{"formula": "(010) Ta4V surface", "sg": "Fmmm, No. 69", "case": "thickness t = 6.9 Å", "xc": "PBE", "work function φ [eV]": 4.32}